DFT results

cation-codoped polar orthorhombic ZrO$_{2}$ containing Ga (6.25% of cation sites) and Ta (6.25% of cation sites), cell and ions relaxed to zero stress, single Zr$_{28}$Ga$_{2}$Ta$_{2}$O$_{64}$ SQS cell | r²SCAN+rVV10 | Z*(Ga), mean 3.64 e | Z*(Zr), mean 5.37 e | Z*(Ta), mean 6.26 e | Z*(O), mean -2.66 e